DFT results

Within DFT-HSE06, Hg1 S3 Zn2 (Fdd2) is found to have a calculated band gap of 2.11 eV. Within DD-r2SCANH with spin-orbit coupling, Ge1 Se4 Zn2 (I-42m) is found to have a calculated band gap of 2.72 eV. Cu2ZrTe2Se (C2/m) was studied in DFT-HSE06, where its calculated band gap equals 0.70 eV. Within r2SCAN+rVV10, Bi3 Ge2 O18 Pd1 Sb3 (P312) is found to have a calculated band gap of 1.66 eV.